First-principles data

AsH3 adsorbed on Si(111), with one H on each top Si atom (coverage 0.87 per nm², intact) was studied in r²SCAN+rVV10, where its shortest non-bonded adsorbate As to surface H distance equals 2.97 Å and its maximum change in As–H bond length upon adsorption equals 0.002 Å.